Simulation summary

At the HSE06 on r2SCAN geometries level, Cr interstitial at the 90° Shockley partial dislocation in cubic Si (Fd-3m) (Burgers vector 1/6⟨112⟩, line along ⟨110⟩, glide plane (111), core structure: glide set, with the single-period reconstruction, one defect per 15.4 Å of line) (remark: the same calculation in r2SCAN missed its lab check; the clean core has a lower form, which was corrected for) shows a binding energy to the dislocation (positive if they attract, Fermi level 0.1 eV above the valence band) of 0.47 eV and a binding energy to the dislocation (positive if they attract, Fermi level 0.98 eV above the valence band) of 0.61 eV.